According to PBEsol, NaBiS2 (R-3m) (+0.8% biaxial strain in the (0001) plane) has an electron effective mass of 0.24 m_e. According to CHGNet 0.3.0 (machine-learned potential), ScBN2 (Cm) ((001) biaxial strain, ε = +1%) has an energy relative to the unstrained cell of 1.842 meV/atom and a mean in-plane stress, positive in tension of 2.846 GPa. At the LDA level, an isolated sheet of tin(II) selenide (SnSe) shows a mean distance to the nearest neighbour of 2.795 Å, a height between the outermost atoms of 2.420 Å, a lattice constant a of 5.038 Å and a mean distance from the Se site to its 4 nearest neighbours of 2.795 Å. At the PET-OMAD-S (machine-learned potential) level, Al5N2PAs2 (R3m) (uniaxial [0001] strain of -2.4%) shows a volume of 16.7 Å³/atom.